DFT results

TM run on TaPdCu4 (#216), silver dopant on a palladium site, 1/4 substitution finished: substitution energy = 1.14 eV
r2SCAN+SOC run on AuIn2 (#225), magnesium dopant on an indium site, 1/16 substitution (remark: doubtful) finished: density of states within about 0.4 eV of the Fermi level = 0.292 states/eV per atom
HSE run on BaMg2Zn2Ge2 (#166), (11-20) facet, 4.5 Å thick (remark: doubtful: this k-mesh is coarse for a metal) finished: electron affinity = 3.05 eV
r²SCAN run on Li3PSe4 (I-42m) finished: median energy of the optical transitions = 6.636 eV
BLYP run on WRu3Si2 (#123), neutral ruthenium vacancy (13-fold site), 24-atom host supercell finished: density of states within about 0.4 eV of the Fermi level = 0.465 states/eV per atom
r²SCAN run on RhCo (#141), (110) facet, 10.2 Å thick (remark: doubtful) finished: surface energy = 2.34 J/m2
HSE run on Pd2Au2Bi (#127), nickel dopant on a gold site, 1/12 substitution (remark: doubtful) finished: net spin moment of the cell = 1 μB, largest spin moment on one atom = 0.996 μB
HISS run on Ba2Ag2AsSb (P-6m2), (11-20) surface, 4.7 Å film (remark: doubtful: it includes the strain energy of another functional's geometry) finished: surface energy = 0.65 J/m2
r²SCAN run on Sr3Ni4Sb4 (I-42m), neutral Sb-on-Ni antisite, 33-atom cell, from the pure elements finished: formation energy = 1.03 eV
HSE run on Hf4RhZn (#123), niobium dopant on a hafnium site (13-fold site), 1/16 substitution finished: density of states within about 0.4 eV of the Fermi level = 0.479 states/eV per atom
MS0 run on InGa4Al3P8 (#6), germanium dopant on a gallium site (site 3 of 3), 1/8 substitution finished: computed widest gap near the Fermi level = 1.586 eV, computed gap between filled and empty levels = 0.000 eV
PET-MAD-S 1.6+D3(BJ) (machine-learned potential) run on Rb6TeSF2 (#225) finished: formation energy = -1.92 eV/atom
r²SCAN run on Ag2HgSnSTe3 (#8), germanium dopant on a tin site, 1/4 substitution finished: computed gap between filled and empty levels = 0.173 eV
WC run on BaSrMgGa2As4 (#8) (remark: doubtful: it includes the strain energy of another functional's geometry) finished: formation energy = -0.76 eV/atom
GGA-PBEsol run on Y4Sc3InN8 (#160), neutral nitrogen vacancy (site 1 of 8), 48-atom cell, μ_i = μ_i(pure element) (remark: doubtful) finished: formation energy = 1.89 eV
r²SCAN run on La6Sb2AsTe3 (P-1) finished: lattice constant a = 4.559 Å, lattice constant b = 9.184 Å, lattice constant c = 10.26 Å
r²SCAN run on ScMoB2 (#38), (010) facet, 9.7 Å thick finished: density of states within about 0.2 eV of the Fermi level = 0.614 states/eV per atom
MACE-MPA-0+D3(BJ) (machine-learned potential) run on Hf2Se3Te (#10), neutral lithium in an interstitial position, 24-atom cell, μ_i = μ_i(pure element) finished: formation energy = -1.62 eV
MACE-MPA-0 (machine-learned potential) run on RhCo4Pt3 (#12) (remark: without LO-TO splitting) finished: highest zone-center phonon = 230 cm-1
MACE-MPA-0+D3(BJ) (machine-learned potential) run on Cd8PS5Te2 (#1), pair in the close arrangement finished: interaction energy of the pair (negative for attraction) = 0.130 eV
TASK run on Cd2HgTe3 (#36), (110) facet, 13.8 Å thick finished: ionization potential = 5.48 eV
optPBE-vdW run on Ca3Mg4Ge4 (#12), aluminum dopant on a germanium site (6-fold site), 1/12 substitution finished: density of states within about 0.4 eV of the Fermi level = 0.214 states/eV per atom
GGA-PBEsol run on Zr2VN2 (#12), (110) facet, 16.4 Å thick finished: surface energy = 2.84 J/m2
r²SCAN run on RbTe (#189), neutral hydrogen in an interstitial position, 36-atom host supercell finished: largest shift of a host atom = 0.819 Å